With hybrid DFT (HSE06), we obtain for K₃LiO₂ in Pn-3m, cubic (remark: doubtful: the cell and its end members may not have kept one structure) a ΔE_mix vs. Fm-3m Li₂O and Fm-3m K₂O of 260.4 meV per atom.